## bcc Mo Σ3 (112)[1-10] symmetric tilt grain boundary containing O solute, one segregated atom for every 0.73 nm² of boundary
DFT (PBEsol) results
remark: the same calculation in r2SCAN missed its lab check
segregation energy from an interstitial site in bulk Mo (negative if bound) (most stable site): -1.52 eV

## C at the Mo/TaN coincidence phase boundary, (110) plane of Mo against the Ta-terminated (0001) plane of WC-type TaN, Γ = 1/1.05 atoms/nm², 15:14 interface supercell, twisted by 0.4°, TaN lattice strained 1.4% and -0.7%
RPBE results
remark: not checked against measurements; an idealized interface, with no sites tried inside the TaN
segregation energy from an interstitial site in bulk Mo (negative if bound) (most stable site): -1.99 eV